When monoclinic Ni2 Pb3 Sn1 Zn1 in Cm, monoclinic is calculated with HSE06, the volume per atom is 21.3 A^3/atom.
We ran r2SCAN on LiNbO3-type zinc metagermanate in R3c, rhombohedral and found that its volume per atom is 9.5 A^3/atom.
We ran HSE06 on LiMgCl2Br in P21/m and found that its volume per atom is 23.0 A^3/atom.
We ran SevenNet-0 (machine-learned potential) on tetragonal Ag1 Br5 Cl1 Cs2 Pb1 in I4mm, tetragonal and found that its volume per atom is 37.1 A^3/atom.
We ran SOGGA on rhombohedral As1 Te2 Tl1 in R3̄m, rhombohedral and found that its volume per atom is 28.8 A^3/atom.
We ran HSE06 on orthorhombic Ga2 In1 Sb3 in Cmc2₁, orthorhombic and found that its volume per atom is 30.9 A^3/atom.
When Ni2In3Sb in Fmm2 is calculated with SevenNet-0 (machine-learned potential), the volume per atom is 19.1 A^3/atom.
We ran PET-OMat-S (machine-learned potential) on Ba6IrPt in R-3 and found that its volume per atom is 49.2 A^3/atom.
We ran r2SCAN on tetragonal Mo1 Ta5 in P4/mmm, tetragonal and found that its volume per atom is 17.6 A^3/atom.
When orthorhombic Ca1 Se3 Sr2 in Cmcm, orthorhombic is calculated with MACE-MPA-0 (machine-learned potential), the volume per atom is 29.9 A^3/atom.
We ran PBEsol on tetragonal Ca1 Ge4 In2 Ir4 in I4̄2m, tetragonal and found that its volume per atom is 18.8 A^3/atom.
When monoclinic Ba5 I6 S3 Sr1 in Cm, monoclinic is calculated with HSE06+D3, the volume per atom is 42.4 A^3/atom.
When tetragonal Au18 Hf1 Mn2 Ta3 in I4mm, tetragonal is calculated with PBEsol, the volume per atom is 17.2 A^3/atom.
When monoclinic Fe1 Ni5 Pd2 in C2/m, monoclinic is calculated with SevenNet-0 (machine-learned potential), the volume per atom is 12.4 A^3/atom.
When tetragonal Ga1 La2 Pd1 in P4/mmm, tetragonal is calculated with PET-OMat-S (machine-learned potential), the volume per atom is 26.0 A^3/atom.
We ran r2SCAN on orthorhombic Bi3 Ni1 in Pnma, orthorhombic and found that its volume per atom is 27.5 A^3/atom.